MnCoNiAs (manganese cobalt nickel arsenide) (No. 129) was studied in GGA-PBE, where its formation energy per atom equals -0.08 eV atom⁻¹. KNbS2 (P-6m2) was studied in HSEsol, where its formation energy per atom equals -1.40 eV atom⁻¹. Gd5Ru2O12 (C2/m) was studied in r²SCAN, where its formation energy per atom equals -2.93 eV atom⁻¹. Within r²SCAN+U, Na3Co2O5 (C2/m) is found to have a formation energy per atom of -1.44 eV atom⁻¹. NaAuTe₂ (sodium gold telluride) (No. 127) was studied in HSEsol, where its formation energy per atom equals -0.42 eV atom⁻¹. ZrI₂Cl₂ (No. 65) was studied in GGA-PBE, where its formation energy per atom equals -1.34 eV atom⁻¹. Within r²SCAN, Na₂CdSnTe₄ (sodium cadmium tin telluride) (No. 82) is found to have a formation energy per atom of -0.65 eV atom⁻¹. PbSbO₂I (No. 63) was studied in vdW-DF-cx, where its formation energy per atom equals -1.17 eV atom⁻¹. Within r²SCAN, MnRhSi (Pnma) is found to have a formation energy per atom of -0.72 eV atom⁻¹. Hf₂NiP₂ (hafnium nickel phosphide) (No. 194) was studied in r²SCAN, where its formation energy per atom equals -1.29 eV atom⁻¹. Within r²SCAN, intermetallic Sc₄ZnGa (No. 187) (no spin) is found to have a formation energy per atom of -0.40 eV atom⁻¹. Within r²SCAN, intermetallic Sr₄CaPtPb₂ (No. 69) is found to have a formation energy per atom of -0.72 eV atom⁻¹.